{"compound": "CaLa₄N₄ (calcium lanthanum nitride)", "space_group": "I4/m, No. 87", "method": "r²SCAN", "mean interband ε2 from 800 to 2500 nm": 5.4}